Within r²SCAN, He trapped at a vacancy of Ni in NiAl in No. 221 (remark: not checked against measurements) is found to have a log₁₀(N_vac/N_host) for a trapped He fraction of 0.5 at T = 100 °C of -40.8, a log₁₀(N_vac/N_host) for a trapped He fraction of 0.5 at T = 400 °C of -22.2 and a log₁₀(N_vac/N_host) for a trapped He fraction of 0.5 at T = 800 °C of -13.7.
The etch step PF3(g) → F (on 2 Hf) + PF2 (on 1 Hf and 1 O), with the surface's Hf-O parted (PF3 breaking its P-F bond) on pristine monoclinic HfO₂(001) (in-plane supercell area: 1.06 nm2) was studied in r2SCAN+rVV10 (remark: not checked against measurements; the surface is metastable, as it has a lower form), where its activation barrier relative to the adsorbed state equals 0.04 eV, its transition-state energy relative to the separated reactants equals -0.83 eV, its energy barrier for the back reaction equals 2.43 eV and its highest overall barrier between any state and a later state on the energy profile equals 0.04 eV.
The reaction N-H* + SiH3Cl → N-SiH3* + HCl (first ligand exchange) on β-Si₃N₄(0001) functionalized with 6.0 NH₂ and 6.0 NH per square nanometer (computational cell spanning 1.50 nm^2) was studied in rev-vdW-DF2//r2SCAN+rVV10 (remark: not checked against measurements), where its adsorption energy prior to reaction (negative values indicate binding) equals -0.41 eV, its energy of the separated products relative to the separated reactants equals 0.18 eV, its ΔE_rxn from separated reactants to products still adsorbed on the surface equals -0.05 eV and its energy required to desorb the gaseous product equals 0.23 eV.
B on Ga's site at the Ga core of the 30° Shockley partial in GaAs in No. 216 (Burgers vector 1/6⟨112⟩, line along ⟨110⟩, glide plane (111), core structure: glide set, with its core atoms paired along the line, one defect per 16.0 Å of line) was studied in r²SCAN, where its distance between B and its closest neighboring atom at the core, charge 0 equals 2.12 Å, its Löwdin charge on B at the dislocation core in charge state 0 equals -0.40 e, its distance of the lowest-energy site from the dislocation core centre, charge state 0 equals 4.1 Å and its excess Voronoi volume of its most stable site in the clean dislocation core, for charge state 0 equals -4.7 %.
Within RPBE//r2SCAN+rVV10, the reaction CH3* + H* → CH4(g) (recombinative desorption) at two bonded surface atoms (In-CH3 and P-H) on otherwise bare InP(110) (1.47 nm² simulation cell) (remark: r2SCAN+rVV10 missed its lab check on barriers; a higher saddle may lie on the way) is found to have a barrier height of 1.75 eV and a backward barrier from the adsorbed products of 2.14 eV.
the aqueous conversion of [Zr(C5H8NO2)(OH)3(H2O)] (distorted octahedral, singlet, ligand bound by 1 amine N and 1 carboxyl O) to [Zr(C5H9NO2)(OH)4(H2O)] (octahedral, singlet, ligand bound by 1 carboxyl O, protonated at amine N) (balanced by liquid water; ligand, in any protonation state: L-prolinate) was studied in ωB97M-V/SMD//B3LYP-D4 with no outer waters (remark: not checked against measurements), where its standard free energy change ΔG° at 25 °C equals 18.6 kJ/mol.
Within r²SCAN, Pt at the Ga position in 3C-GaP (total magnetic moment 1 μB for q = -2 and 0 μB for q = -3) is found to have a configuration coordinate displacement ΔQ for the -2/-3 transition of 2.30 amu^½ Å and a maximum atomic displacement between charge states -2 and -3 of 0.10 Å.
Within ωB97M-V/SMD//B3LYP-D4, the aqueous cleavage of the Si-Si bond of Si(OH)3-SiH(SiH3)2 (a cluster model of silicon) by OH⁻ (3 further explicit waters, etchant at 1 mol/L, associative path) (remark: this method missed its lab check) is found to have a ΔG of the reactant complex vs. separated reactants (25 °C) of -16.9 kJ/mol, an activation free energy ΔG‡ from the isolated reactants to TS1 at 25 °C (H transfer with formation of the Si-O bond) of 34.1 kJ/mol, a Gibbs free energy of the first intermediate (adduct) relative to the separated reactants at 25 °C of 6.2 kJ/mol, a ΔG(separated reactants → Int2) at 25 °C, with the bond cleaved and a new substituent on the central atom of -47.3 kJ/mol, a Gibbs energy ΔG of transition state 3 (hydrogen transfer step) with respect to infinitely separated reactants at 25 °C of -30.9 kJ/mol and a ΔG of the product complex vs. separated reactants (25 °C) of -110.6 kJ/mol.